{"compound": "wurtzite aluminum nitride", "space_group": "P6_3mc", "system": "C at an interstitial site (C(i)), charge state -2", "method": "PBEsol (partly with r2SCAN force constants) + T-matrix", "remark": "not checked against measurements; the defect's scattering is probably a little low; a charged defect's resonance can depend on the cell's size; from a small supercell, whose images affect the defect strongly", "lowest resonant phonon-scattering frequency (sharp or broad, from the scattering phase shifts) [THz]": 5.5}
{"compound": "gas-phase transition state leading from RhH(PF3)3 and NH3 to the oxidative-addition product RhH2(NH2)(PF3)3", "system": "singlet PES", "method": "ωB97X-D3(BJ)", "N-H distance (breaking bond) [Å]": 1.58, "N-H Mayer bond order (breaking bond)": 0.20, "Rh-N distance (forming bond) [Å]": 2.14, "Rh-N Mayer bond order (forming bond)": 0.73, "Rh-H distance (forming bond) [Å]": 1.58, "Rh-H Mayer bond order (forming bond)": 0.69}
{"compound": "bare (0001)-oriented titanium surface", "system": "O atom (in OH; bonded to H, and to 3 Ti of the surface) of the adsorbed product of the step H2O → OH* + H* (H2O dissociates at a bond to H), surface concentration Γ = 0.84 nm⁻²", "method": "RPBE ΔSCF on r2SCAN+rVV10 geometries", "remark": "not checked against measurements; the product may have lower forms", "core-level O 1s binding-energy shift (relative to O bonded to 2 H in gaseous H2O, after adding the adsorbate-free surface's work function) [eV]": -2.88}
{"compound": "Cu_In near the a-HfO2/a-In3GaZn2O8 interface", "system": "0.6 Å into the amorphous In3GaZn2O8 from interface 2, at a site bonded to 6 O, Fermi level at the VBM of amorphous In3GaZn2O8, against fcc Cu and tetragonal In", "method": "HSE06", "remark": "one site in one model; a hybrid's energy for a metal is a doubtful reference; not checked against measurements", "formation energy (charge -1) [eV]": 4.88, "formation energy (charge -2) [eV]": 8.40}
{"compound": "vanadium on Mo's site beside O on Te's site in free-standing monolayer 2H-MoTe2", "method": "dielectric-dependent range-separated hybrid r2SCAN", "remark": "such values missed their lab check", "transition level above valence band (0/-1) [eV]": 0.89, "transition level below conduction band (0/-1) [eV]": 1.02, "transition level relative to the vacuum level (0/-1) [eV]": -4.51}
{"compound": "hydroxylated α-cristobalite SiO2(101) (single silanols, 4.9 OH/nm²)", "system": "band of the O-H stretch of weakly hydrogen-bonded OH bonded to Si (the lower in wavenumber of 2 such; one mode per cell) at the reacting site before the step O-H* + Si(nPr)Cl3 → O-Si(nPr)Cl2* + HCl, cell area 1.6 nm²", "method": "PBEsol", "remark": "not checked against measurements", "infrared intensity (per cell, field normal to the surface) [km/mol]": 15}
{"compound": "surface-fluorinated α-Al2O3(0001), 10.2 F nm⁻²", "system": "reaction Al(DME)* + 3 F* → Al vacancy + AlF3(DME)(g) (DME = 1,2-dimethoxyethane) at a top Al atom (originally bonded to 3 F and 3 O), with surface reconstruction, 1.37 nm² surface cell", "method": "r2SCAN+rVV10", "remark": "not checked against measurements; a state may be metastable; the surface has many rebuilt forms, and lower ones may exist", "desorption energy of the etch product [eV]": 5.52}
{"compound": "bare (111)-oriented nickel surface", "system": "ordered monolayer of the amine C6H7N (R-NH2 → RNH2*, R = phenyl), 3.21 molecules/nm², 1 per cell", "method": "optB88-vdW on rev-vdW-DF2 geometries", "remark": "not checked against measurements; uncertain by about 0.2 μB", "change in the ferromagnetic slab's spin moment on coating [μB per molecule]": -0.2}
{"compound": "monoclinic (P21/c) ZrO2 with Sc on 6.25% of cation sites and Cl on 3.12% of anion sites", "system": "zero external stress, random alloy modelled by one Zr30Sc2O62Cl2 SQS", "method": "r2SCAN+rVV10", "remark": "not checked against measurements", "energy relative to the polar Pca21 phase [meV per formula unit]": -42.2}
{"compound": "non-crystalline Ga-Zn oxide of metal composition Ga:Zn = 2:1", "system": "O atom (bonded to 3 Ga; 3.41 Å from the defect) at interstitial H (charge -1; as a hydroxyl; nearest metals Ga at 2.4 Å, Zn at 2.5 Å, Ga at 2.7 Å, Zn at 2.8 Å and Ga at 2.9 Å)", "method": "LAK on r2SCAN geometries", "remark": "such values missed their lab check; a learned potential made the glass; metals trap two of the electrons; includes a lasting rearrangement of the glass", "quadrupole coupling C_Q of ¹⁷O [MHz]": 4.80}
{"compound": "trinickel silicide", "space_group": "Pm-3m", "system": "lanthanum impurity atoms dissolved, rich limits from the elemental reference phases or the onset of spontaneous vacancy formation, neglecting secondary compound phases", "method": "optB86b-vdW on r2SCAN geometries", "remark": "the same calculation in r2SCAN missed its lab check; this route is in doubt", "equilibrium activation energy of diffusion by Ni vacancies, from its most stable site (Ni-rich) [eV]": 4.38, "equilibrium activation energy of diffusion by Ni vacancies, from its most stable site (Si-rich) [eV]": 1.37}
{"compound": "amorphous In-Ga-Zn-O (In:Ga:Zn = 3:2:1)", "system": "Zn atom (bonded to 4 O; to 5 O without the defect; 2.45 Å from the defect) at an O vacancy holding one H (charge +1; as H on metal; the missing O was bonded to 1 Ga and 3 Zn; nearest metals Ga at 1.8 Å, Zn at 2.1 Å, Zn at 2.4 Å, Zn at 2.5 Å and In at 3.2 Å)", "method": "r2SCAN", "remark": "such values missed their lab check; a learned potential made the glass", "quadrupole coupling C_Q of ⁶⁷Zn [MHz]": 26.5, "field-gradient asymmetry η": 0.50}
{"compound": "V_O + N near the interface of a-ZrO2 on a-Al2O3", "system": "a-Al2O3 side of interface 1, d = 0.1 Å", "method": "HSE06", "remark": "one site in one model; the defect moves or rebonds away from this site; an unsure charge correction; its depth differs with its charge; this method missed its lab check", "transition level above valence band of amorphous ZrO2 (+5/+1) [eV]": 1.90}
{"compound": "monoclinic gallium(III) oxide", "system": "H–O complex (H(i)–O(i)), total spin moment of 1 μB in the 0 charge state and 0 μB in the -1 charge state, with a metastable structure in the -1 charge state", "method": "DD-r2SCAN", "remark": "one charge is never the lowest (negative U); the host also self-traps holes; such values missed their lab check", "emission width at 0 K (hole capture at charge -1) [eV]": 0.52}
{"compound": "zinc-blende InP", "space_group": "F-43m", "system": "Mg on In's site next to P on In's site, charge 0, C1 symmetry, local vibrational mode: the 5th highest of 12 found about its light atoms, mostly of atoms other than the defect's P and Mg, in a phonon gap", "method": "r2SCAN", "remark": "further local modes may be missing", "share of the mode's kinetic energy (on a P 2.51 Å from the defect's Mg, the lower in share of 2 such)": 0.03}
{"compound": "GaAlAs2:C (P-4m2, [C] = 3.4×10²⁰ cm⁻³, 3.12% of Al sites)", "system": "atomically ordered alloy, neutral dopants on a regular lattice, r2SCAN cell of the dopant-free crystal, SOC off", "method": "r2SCAN", "remark": "not checked against measurements", "band velocity relative to the undoped band's (corrected for the array's band folding, conduction band, at the level that one electron per dopant would reach)": 0.91, "spectral weight kept by the unfolded band (conduction band, at the level that one electron per dopant would reach) [%]": 81, "share of the band on C (conduction band, at the level that one electron per dopant would reach) [%]": 3.7, "share of the band on the replaced atom before doping (conduction band, at the level that one electron per dopant would reach) [%]": 0.3}